Computed values

## La3Rh2In4 in P-6, no. 174
DFT-r2SCAN results
CIE L*: 79
CIELAB a* (+ red, − green): -1
yellowness (b*): 4
C*_ab: 4

## V2CrRu in Fm-3m
DFT-r2SCAN results
net magnetization: 0.002 T
spin polarization at the Fermi level: 63 %